According to TM, W substituting for Ta (next to 6 Al and 6 Ta) in Ta2Al (space group I41/amd) (1 in 16) (remark: doubtful: it includes the strain energy of another functional's geometry) has a ΔE$_{sub}$ of 0.7 eV.

According to SOGGA, In$_2$AlN$_2$As(100) surface (space group No. 44) (9.2 Å thick) has an ionization potential (IP) of 5.0 eV.

At the r²SCAN level, HfZr7Au8In4 (space group Amm2) shows an enthalpy of formation of -0.6 eV per atom.

According to HSE, a manganese-for-tantalum substitution in wolframite-type ScTaO$_4$ (1/8 substitution) has a ΔE$_{sub}$ of 7.8 eV.

At the HSE level, a neutral interstitial oxygen atom in Sc$_6$InN$_7$ (space group No. 148) (vs. pure elements, 28 atoms/cell) (remark: doubtful: it includes the strain energy of another functional's geometry) shows an E$_f$ of 1.1 eV.

According to HSE, Zr$_3$Ti$_2$Ag(101) surface (space group No. 123) (11.9 Å thick) (remark: doubtful: it includes the strain energy of another functional's geometry) has a surface formation energy of 1.7 J m⁻².

According to DFT-LDA, Cr2TiO4 (space group Fddd) has a largest single-site spin moment (m$_{max}$) of 3.652 μ_B.

According to TM, CuGa$_2$PS$_2$ (space group No. 119) has a cell volume per atom of 19 Å³ per atom.

At the r²SCAN level, MnCo$_3$Al$_4$(110) surface (space group No. 123) (4.0 Å thick) (remark: doubtful: it includes the strain energy of another functional's geometry) shows a surface formation energy of 2.2 J m⁻².

According to GGA-PBEsol, AgAl$_3$(101) surface (space group No. 129) (11.3 Å thick) has a surface formation energy of 1.0 J m⁻².

At the r²SCAN level, an oxygen-for-fluorine substitution (site 1 of 3) in CaCuF$_5$ (space group No. 15) (5% O-doped) (remark: not the ground state) shows a calculated width of the largest electronic gap close to E$_F$ of 0.673 eV and a calculated gap between the highest occupied and lowest unoccupied levels of 0.673 eV.

At the r2SCAN+SOC level, Ga substituting for In in Hf10In3Sb3 (space group P-62m) (1 in 6) shows a DOS within ~0.4 eV of E$_F$ of 0.580 states/eV per atom.

According to r²SCAN, ordered Cd$_{0.8}$Zn$_{0.2}$Se$_{0.2}$Te$_{0.8}$ (space group No. 8) has a direction-averaged hole mass m$_h$ (harmonic mean) of 0.224 m0.

At the GGA-PBEsol level, orthorhombic BeHgZn3Te5 (beryllium mercury zinc telluride) (space group Imm2) shows a cell volume per atom of 28 Å³ per atom.

At the r2SCAN+SOC level, an indium-for-germanium substitution (site 6 of 8) in Sn$_5$Ge$_8$Si (space group No. 44) (1/16 substitution) shows a DOS within ~0.4 eV of E$_F$ of 0.110 states/eV per atom.

At the r2SCAN+rVV10 level, neutral zinc on the beryllium site in BeZnSe$_2$ (space group No. 26) (vs. pure elements, 32 atoms/cell) (remark: doubtful: it includes the strain energy of another functional's geometry) shows an E$_f$ of 0.2 eV.